{"compound": "Ga2Al3P4As", "space_group": "Cm", "system": "(010) surface, 7.8 Å film", "method": "HSE06@PBE", "ionisation energy [eV]": 5.96}
{"compound": "HgCdSe2", "system": "slab cut parallel to the (11-20) plane, roughly 9 angstroms thick", "method": "GGA-PBEsol", "ionisation energy [eV]": 5.69}
{"compound": "wurtzite AlN", "space_group": "P63mc", "system": "(10-10) surface, 8.1 Å film", "method": "GGA-PBE", "ionisation energy [eV]": 5.61, "experiment": "AlN (P63mc): ionisation energy = 9.5 eV (air-exposed epitaxial film, unchanged after sputter and anneal, synchrotron ARUPS)"}
{"compound": "BN", "space_group": "P-6m2", "system": "2D slab, 4L", "method": "HSE", "remark": "doubtful", "ionisation energy [eV]": 6.59}
{"compound": "rhombohedral CsGeCl3", "space_group": "R3m", "system": "(11-20) surface, 11.6 Å film", "method": "r²SCAN", "ionisation energy [eV]": 5.91}
{"compound": "TiS2 (1 1 0) surface", "space_group": "I-42d", "system": "slab thickness = 7.6 Å", "method": "GGA-PBEsol", "remark": "doubtful: the cells may differ in a second way, such as a distortion that only some of them made, so their differences needn't come from the stated change", "ionisation energy [eV]": 6.55}
{"compound": "HfZrS4", "space_group": "C2/m", "system": "sheet, 2 layers", "method": "PBE0@PBE", "ionisation energy [eV]": 7.23}
{"compound": "double perovskite Ba2YNbO6 (1 1 0) surface", "system": "slab thickness = 5.9 Å", "method": "HSE06@PBE", "ionisation energy [eV]": 6.16}
{"compound": "RbAgHfTe3 (0 1 0) surface", "space_group": "P21/m", "system": "slab thickness = 8.3 Å", "method": "GGA-PBEsol", "ionisation energy [eV]": 4.65}
{"compound": "Si3As3N", "space_group": "P63/m", "system": "(0001) surface, 5.7 Å film", "method": "GGA-PBEsol", "ionisation energy [eV]": 5.36}
{"compound": "Bi2SSeTe", "space_group": "R3m", "system": "2D slab, 3L", "method": "HSE06@PBE", "remark": "doubtful", "ionisation energy [eV]": 5.47}
{"compound": "GeSb2S2Te2", "space_group": "R3m", "system": "2D slab, 1L nanosheet", "method": "rev-vdW-DF2", "remark": "doubtful", "ionisation energy [eV]": 5.18}
{"compound": "Mg4I5Br3", "space_group": "Cm", "system": "2D slab, 2L", "method": "HSE06@PBE", "ionisation energy [eV]": 7.04}
{"compound": "Cd2HgSTe2 (0 1 0) surface", "space_group": "Imm2", "system": "slab thickness = 4.5 Å", "method": "GGA-PBEsol", "ionisation energy [eV]": 5.27}
{"compound": "Pb4TeSe3", "system": "2D slab", "method": "GGA-PBEsol", "remark": "doubtful", "ionisation energy [eV]": 4.41}
{"compound": "wurtzite SiC (11-20) surface", "system": "H-terminated 9.2 Å slab", "method": "DFT-LDA", "ionisation energy [eV]": 5.20}
{"compound": "HfSnS3Se", "system": "sheet", "method": "SCAN", "remark": "doubtful", "ionisation energy [eV]": 6.45}
{"compound": "YNbO4 (0 0 1) surface", "space_group": "P2/c", "system": "slab thickness = 7.9 Å", "method": "r²SCAN", "ionisation energy [eV]": 7.49}
{"compound": "In2AlAs3 (1 0 0) surface", "space_group": "I-4m2", "system": "slab thickness = 10.5 Å", "method": "HSEsol", "ionisation energy [eV]": 5.42}
{"compound": "SiO2", "system": "slab cut parallel to the (001) plane, roughly 8 angstroms thick", "method": "GGA-PBE", "ionisation energy [eV]": 6.81}
{"compound": "zinc-blende InAs", "space_group": "F-43m", "system": "(110) surface, 10.9 Å film", "method": "GGA-PBE", "ionisation energy [eV]": 4.86, "experiment": "ionisation energy = 5.31 eV (single crystal, (110) face, 2.5e+15 carriers per cm³, 300 K, photoelectric emission)"}
{"compound": "GaAlN2", "space_group": "Cm", "system": "(010) surface, 6.3 Å film", "method": "GGA-PBEsol", "ionisation energy [eV]": 5.94}
{"compound": "CuPt-ordered GaAlAs2", "space_group": "R3m", "system": "(11-20) surface, 4.0 Å film", "method": "GGA-PBEsol", "ionisation energy [eV]": 5.46}
{"compound": "CdCl2", "space_group": "R-3m", "system": "2D slab, 2L", "method": "r2SCAN+D4", "ionisation energy [eV]": 8.35}